Calculated properties

1. V2MnCoB4 in Pmm2, no. 25: DFT (r2SCAN) largest atomic magnetic moment 2.50 μB, saturation magnetic polarisation J_s 0.00 T, magnitude of the spin polarization at the Fermi level 0.0 %, energy by which FM order is favored over the best competing order -5 meV per magnetic atom
2. LaMnRhSi2 in I-4m2, no. 119: DFT (r2SCAN) net spin moment 0.0 μB per atom
3. Rb2ZrSe3 in C2/c, no. 15: HSEsol atomic volume 34 Å³ per atom
4. IrAu4Zn5 in P4/m: DFT (r2SCAN) theoretical density 14.24 g/cm3, E_hull (compound itself excluded from the hull) 3 meV/atom, E_coh 3.04 eV atom⁻¹, density of states at the Fermi energy 0.26 per eV per atom